Compound & Space group & Method & Result \\
\hline
tetragonal Cr3 Ta4 & I4/mmm & r²SCAN & density 13.79 g/cm³; mean NN distance 2.659 Å; lattice parameter a 3.104 Å; c 21.99 Å; mean distance d$_{avg}$ of the 8 nearest atoms from the Cr site 2.671 Å \\
monoclinic B3 In2 P4 Sb1 & Cm & HSE & theoretical minimum vertical band gap 1.110 eV \\